Calculated properties

Al substituting for Sb in Ti7Nb3Ga3Sb3 (P-62m) (1 in 6) was studied in PBEsol+DMFT, where its maximum PM-phase persistent d-shell moment equals 0.228 μ_B and its instantaneous d-shell moment (maximum over sites) equals 1.776 μ_B. CuAl2-type FeGe2 was studied in PBEsol+DMFT, where its maximum PM-phase persistent d-shell moment equals 0.915 μ_B, its instantaneous d-shell moment (maximum over sites) equals 1.891 μ_B and its mass enhancement m*/m equals 2.558. a hexagonal IrCo3(11-20) slab (P-6m2, no. 187) (film thickness 3.9 Å) was studied in PBEsol+DMFT, where its maximum PM-phase persistent d-shell moment equals 1.572 μ_B, its instantaneous d-shell moment (maximum over sites) equals 1.873 μ_B and its mass enhancement m*/m equals 3.680. A (110) thin film of Mn2CoZn (ca. 8 Å thick, outermost zinc exchanged for germanium) was studied in PBEsol+DMFT, where its maximum PM-phase persistent d-shell moment equals 3.322 μ_B and its instantaneous d-shell moment (maximum over sites) equals 3.531 μ_B. Co(Ni) (site 3 of 4) in tetragonal MnFe4PdNi4 (P4mm, no. 99) (25% Co doping) was studied in PBEsol+DMFT, where its maximum PM-phase persistent d-shell moment equals 3.426 μ_B and its instantaneous d-shell moment (maximum over sites) equals 3.605 μ_B. Within PBEsol+DMFT, K2NaMnCl6 (I4/m) is found to have a maximum PM-phase persistent d-shell moment of 4.051 μ_B and an instantaneous d-shell moment (maximum over sites) of 4.137 μ_B. Within PBEsol+DMFT, cubic Ni3InN (Pm-3m, no. 221) is found to have a maximum PM-phase persistent d-shell moment of 0.053 μ_B and an instantaneous d-shell moment (maximum over sites) of 1.016 μ_B. tetragonal YTiGe (I4/mmm, no. 139) was studied in PBEsol+DMFT, where its maximum PM-phase persistent d-shell moment equals 0.539 μ_B, its instantaneous d-shell moment (maximum over sites) equals 1.699 μ_B and its mass enhancement m*/m equals 1.285.